AlInMgO<sub>4</sub> (space group R3m) (at 6 GPa) was studied in r²SCAN0, where its computed direct band gap equals 5.926 eV.

Within DFT-LDA, Zr<sub>3</sub>HfS<sub>2</sub>Se<sub>6</sub> (space group Pm) (+1.5% uniaxial strain along [010]) is found to have a computed band gap of 0.15 eV.

Sc2Hf2Al3 (space group P6/mmm) was studied in r2SCAN meta-GGA (remark: doubtful: it includes the strain energy of another functional's geometry), where its E<sub>form</sub> equals -0.39 eV atom⁻¹.

CoNd4Mg (space group F-43m) was studied in DFT (PBE), where its unit cell dimension a equals 13.98 Å.

Within DFT (PBEsol), GaInO<sub>3</sub> (space group R3c) (+1.5% biaxial strain in the (0001) plane) is found to have a lowest zone-centre optic mode frequency (negative when imaginary) of 130.8 cm-1, a mean high-frequency relative permittivity of 4.937 and a n<sub>avg</sub> (long-wavelength limit, mean over directions) of 2.222.

Within DFT (PBEsol), a sheet of Mo2SSe3 (+0.75% biaxial strain in its plane) is found to have a computed band gap of 1.54 eV.

Within DFT-LDA, Al<sub>5</sub>Co<sub>3</sub>Ru<sub>2</sub> (space group P-6m2) is found to have an average DOS within approximately ±0.2 eV of the Fermi level of 0.889 states/eV per atom, a spin polarization near the Fermi level of -6.89 % and a largest local spin magnetic moment μ<sub>spin</sub> of 0.791 μ_B.

Within optB88-vdW, Nb<sub>2</sub>PbSrO<sub>6</sub> (space group P4/mmm) (+3% biaxial strain in the (001) plane, other dimensions held) is found to have an average DOS within approximately ±0.2 eV of the Fermi level of 0.348 states/eV per atom, an energy relative to the unstrained structure of 29.94 meV per atom and an average in-plane stress (tensile positive) of 10.81 GPa.